{"formula": "the aqueous cleavage of the Si-Si bond of Si(SiH3)(OH)F-SiH3 (a cluster model of silicon) by water", "case": "3 further explicit waters, in pure water, associative path", "xc": "ωB97M-V/C-PCM//B3LYP-D4", "remark": "this method missed its lab check", "effective activation Gibbs energy at 25 °C (maximum rise above the lowest preceding minimum, reactants included) [kJ mol⁻¹]": 90.5, "lg(k/s⁻¹) per bond from Eyring theory in pure H2O at 25 °C": -3.1}
{"formula": "HF-induced Si–C bond scission in SiF3–CH3 (low-k OSG cluster model) in water", "case": "with 6 extra explicit water molecules and 1 M etchant, via an associative route", "xc": "ωB97M-V/SMD//B3LYP-D4", "remark": "this method missed its lab check", "effective activation Gibbs energy at 25 °C (maximum rise above the lowest preceding minimum, reactants included) [kJ mol⁻¹]": 140.1, "base-10 logarithm of the per-bond Eyring rate in s⁻¹ at 25 °C and an etchant concentration of 1 mol L⁻¹": -11.7, "log k_2 (Eyring, per bond, k_2 in M⁻¹ s⁻¹, 25 °C, infinite dilution)": -11.7}
{"formula": "reaction of HF with GeH(SiH3)(OH)–SiH3 (model compound for SiGe) that cleaves the Ge–Si linkage in aqueous solution", "case": "3 additional explicit H₂O, etchant at 1 mol L⁻¹, alternative pathway (direct, no adduct) rather than the lowest found", "xc": "ωB97M-V/SMD//B3LYP-D4", "remark": "this method missed its lab check; ωB97M-V's barriers for Ge and SiGe are far above those from measured etch rates", "effective activation Gibbs energy at 25 °C (maximum rise above the lowest preceding minimum, reactants included) [kJ mol⁻¹]": 161.1}
{"formula": "the aqueous cleavage of the Hf-O bond of Hf(OH)3-OZr(OH)3 (a cluster model of doped or mixed HfO2) by acid hydrolysis with H3O⁺", "case": "3 further explicit waters, etchant at 1 mol/L, hydrolysis", "xc": "LC-ωPBE-D3(BJ)/SMD//B3LYP-D4", "remark": "this method missed its lab check; the metal has fewer neighbors than in many solids, so may react far more easily than its film; the metal may hold too few waters; ωB97M-V's barriers on metals are below measured ones; forms with a further bridge, which can be much lower, were left out", "effective activation Gibbs energy at 25 °C (maximum rise above the lowest preceding minimum, reactants included) [kJ mol⁻¹]": 60.2, "base-10 logarithm of the per-bond Eyring rate in s⁻¹ at 25 °C and an etchant concentration of 1 mol L⁻¹": 2.2}
{"formula": "aqueous cleavage of the Si-Si bond of SiH(OSiH3)(SiH3)-SiH3 (a cluster model of silicon's native oxide) by water", "case": "3 additional explicit water molecules, pure water, associative mechanism", "xc": "DLPNO-CCSD(T)/CBS//B3LYP-D4 plus ωB97M-V/SMD solvation", "remark": "this method missed its lab check", "effective activation Gibbs energy at 25 °C (maximum rise above the lowest preceding minimum, reactants included) [kJ mol⁻¹]": 122.4, "lg(k/s⁻¹) per bond from Eyring theory in pure H2O at 25 °C": -8.7}
{"formula": "Si–O bond cleavage in Si(OH)3-OAl(OH)2(H2O) (aluminum silicate cluster model) by HF2⁻ in aqueous solution", "case": "with 3 extra explicit water molecules and 1 M etchant, via an associative route", "xc": "ωB97M-V/SMD//B3LYP-D4", "remark": "this method missed its lab check; the metal has fewer neighbors than in many solids, so may react far more easily than its film; the metal may hold too few waters; forms with a further bridge, which can be much lower, were left out", "effective activation Gibbs energy at 25 °C (maximum rise above the lowest preceding minimum, reactants included) [kJ mol⁻¹]": 52.7, "base-10 logarithm of the per-bond Eyring rate in s⁻¹ at 25 °C and an etchant concentration of 1 mol L⁻¹": 3.6}
{"formula": "the aqueous cleavage of the Si-C bond of SiF3-CH(SiH3)2 (a cluster model of SiC or SiCO) by F⁻", "case": "3 further explicit waters, etchant at 1 mol/L, associative path", "xc": "ωB97M-V/C-PCM//B3LYP-D4", "remark": "this method missed its lab check", "largest free energy barrier at 25 °C measured from the reactants or any preceding on- or off-pathway minimum [kJ mol⁻¹]": 115.8, "base-10 logarithm of the per-bond Eyring rate in s⁻¹ at 25 °C and an etchant concentration of 1 mol L⁻¹": -7.5}
{"formula": "Ge-Ge bond scission by HF(aq) in Ge(SiH3)2(OH)-GeH3 (a molecular model of SiGe)", "case": "3 additional explicit water molecules, 1 M etchant, direct pathway without adduct formation", "xc": "ωB97M-V/C-PCM//B3LYP-D4", "remark": "this method missed its lab check; ωB97M-V's barriers for Ge and SiGe are far above those from measured etch rates", "effective activation Gibbs energy at 25 °C (maximum rise above the lowest preceding minimum, reactants included) [kJ mol⁻¹]": 144.3, "base-10 logarithm of the per-bond Eyring rate in s⁻¹ at 25 °C and an etchant concentration of 1 mol L⁻¹": -12.5}
{"formula": "breaking of the silicon-silicon bond in Si(OH)3-SiH3 (a molecular model of silicon) by HF under aqueous conditions", "case": "with 2 extra explicit water molecules and 1 M etchant, via an associative route", "xc": "ωB97M-V/SMD//B3LYP-D4", "remark": "this method missed its lab check", "effective activation Gibbs energy at 25 °C (maximum rise above the lowest preceding minimum, reactants included) [kJ mol⁻¹]": 83.1, "base-10 logarithm of the per-bond Eyring rate in s⁻¹ at 25 °C and an etchant concentration of 1 mol L⁻¹": -1.8, "log k_2 (Eyring, per bond, k_2 in M⁻¹ s⁻¹, 25 °C, infinite dilution)": -1.8}
{"formula": "reaction of HF with SiH2(OH)–GeH3 (model compound for SiGe) that cleaves the Si–Ge linkage in aqueous solution", "case": "with 3 extra explicit water molecules and 1 M etchant, via an associative route", "xc": "r2SCAN-D4/SMD//B3LYP-D4", "remark": "this method missed its lab check; ωB97M-V's barriers for Ge and SiGe are far above those from measured etch rates", "effective activation Gibbs energy at 25 °C (maximum rise above the lowest preceding minimum, reactants included) [kJ mol⁻¹]": 59.7, "base-10 logarithm of the per-bond Eyring rate in s⁻¹ at 25 °C and an etchant concentration of 1 mol L⁻¹": 2.3}
{"formula": "splitting of the germanium–oxygen bond in Ge(OH)3-OH by an F⁻ ion in water", "case": "with 3 extra explicit water molecules and 1 M etchant, via an associative route", "xc": "LC-ωPBE-D3(BJ)/SMD//B3LYP-D4", "remark": "this method missed its lab check", "effective activation Gibbs energy at 25 °C (maximum rise above the lowest preceding minimum, reactants included) [kJ mol⁻¹]": 77.5, "base-10 logarithm of the per-bond Eyring rate in s⁻¹ at 25 °C and an etchant concentration of 1 mol L⁻¹": -0.8}
{"formula": "attack of aqueous OH⁻ on the SiGe cluster model SiH2(OH)-Si(SiH3)2GeH3 with cleavage of the Si–Si bond", "case": "with 3 extra explicit water molecules and 1 M etchant, via an associative route", "xc": "r2SCAN-D4/SMD//B3LYP-D4", "remark": "this method missed its lab check", "effective activation Gibbs energy at 25 °C (maximum rise above the lowest preceding minimum, reactants included) [kJ mol⁻¹]": 56.7, "base-10 logarithm of the per-bond Eyring rate in s⁻¹ at 25 °C and an etchant concentration of 1 mol L⁻¹": 2.9}
{"formula": "Sc–O bond cleavage in Sc(OH)2(H2O)-OSc(OH)2(H2O) (a cluster model of Sc2O3) by H2O2 in aqueous solution with the reagent's O–O bond left intact", "case": "3 additional explicit waters, etchant concentration 1 mol/L, via initial coordination of the entering group to the metal", "xc": "ωB97M-V/C-PCM//B3LYP-D4", "remark": "this method missed its lab check; the metal has fewer neighbors than in many solids, so may react far more easily than its film; the metal may hold too few waters; ωB97M-V's barriers on metals are below measured ones; forms with a further bridge, which can be much lower, were left out", "effective activation Gibbs energy at 25 °C (maximum rise above the lowest preceding minimum, reactants included) [kJ mol⁻¹]": 45.1, "base-10 logarithm of the per-bond Eyring rate in s⁻¹ at 25 °C and an etchant concentration of 1 mol L⁻¹": 4.9}
{"formula": "silicon nitride wet-etch step in which aqueous HF with H3PO4 breaks the Si-N bond of the model cluster Si(NHSiH3)2(OH)-NHSiH3", "case": "with 3 extra water molecules treated explicitly, 1 mol L⁻¹ preassembled etchant, via an associative pathway", "xc": "ωB97M-V/C-PCM//B3LYP-D4", "remark": "this method missed its lab check; another path, with a much lower barrier, may be taken instead; ωB97M-V's Si-N barriers are far below those from measured etch rates", "largest free energy barrier at 25 °C measured from the reactants or any preceding on- or off-pathway minimum [kJ mol⁻¹]": 78.8, "base-10 logarithm of the per-bond Eyring rate in s⁻¹ at 25 °C and a pre-associated etchant concentration of 1 mol L⁻¹": -1.0}
{"formula": "the aqueous cleavage of the Si-F bond of SiH3-F by water (helped by HF)", "case": "3 further explicit waters, etchant at 1 mol/L, an alternative to the lowest path found, associative path", "xc": "DLPNO-CCSD(T)/CBS//B3LYP-D4 plus ωB97M-V/SMD solvation", "remark": "this method missed its lab check", "effective activation Gibbs energy at 25 °C (maximum rise above the lowest preceding minimum, reactants included) [kJ mol⁻¹]": 78.6}
{"formula": "Si–O bond cleavage in the silicon oxynitride cluster model Si(NH2)(OH)2-OSiH3 by HF together with H3O⁺ in aqueous solution", "case": "with 3 extra water molecules treated explicitly, 1 mol L⁻¹ preassembled etchant, via an associative pathway", "xc": "LC-ωPBE-D3(BJ)/SMD//B3LYP-D4", "remark": "this method missed its lab check; probably overstates the barrier, as another protonated group would leave first", "effective activation Gibbs energy at 25 °C (maximum rise above the lowest preceding minimum, reactants included) [kJ mol⁻¹]": 51.1, "base-10 logarithm of the per-bond Eyring rate in s⁻¹ at 25 °C and a pre-associated etchant concentration of 1 mol L⁻¹": 3.8}